r2SCAN predicts that ZrGe4SiN8 (R3m, #160) has a formation energy of -0.34 eV per atom.

HISS gives Fe4HfSi3 (P4/mmm, #123) an elastic constant C44 of 152.7 GPa, a Poisson's ratio (Hill average) of 0.240, a longitudinal speed of sound in a polycrystal of 7.493 km/s, a transverse speed of sound in a polycrystal of 4.381 km/s and an elastic Debye temperature of 649.6 K.

r2SCAN predicts that LiCuIn2Te3Se (Cm, #8) has a volume of 29.9 Å³ per atom.

PBEsol predicts that InHgBi2P2 (Pm, #6) has a formation energy of 0.09 eV per atom.

PBEsol predicts that RuGe2 (C2/m) (-1% uniaxial strain along [100]) has a volume of 15.2 Å³ per atom.

PBEsol gives HgInI (F-43m, #216) an electron effective mass of 0.28 electron masses.

optB86b-vdW predicts that Li3AsO4 (I-42m) (remark: doubtful) has a hole mass (harmonic mean over directions) of 7.799 m_e.

PBEsol gives RbTl2TaO4 (Cm, #8) a volume of 21.8 Å³ per atom.

PET-OMAD-S (machine-learned potential) predicts that Ba2SrAs2 (P-3m1, #164) (biaxial ε∥ = +0.75%, (0001) plane) has a lowest optical phonon at the zone centre (negative if imaginary) of 66.57 cm⁻¹.

PBEsol predicts that NbNi4Ga (C2/m) (-1% biaxial strain in the (010) plane) has a lowest optical phonon at the zone centre (negative if imaginary) of 123.6 cm⁻¹.

HSE06 gives W4NiGaC2 (P-6m2, #187) (remark: doubtful: the average over energy may be far from the value at the Fermi level itself, and can even change the other way) a density of states within about 0.2 eV of the Fermi level of 0.425 states/eV per atom.

HSE06 predicts that TiRhCu (C2/c, #15) (biaxial ε∥ = +3%, (010) plane) has a density of states within about 0.2 eV of the Fermi level of 0.344 states/eV per atom, an energy relative to the unstrained cell of 25.04 meV/atom and a mean in-plane stress, positive in tension of 9.155 GPa.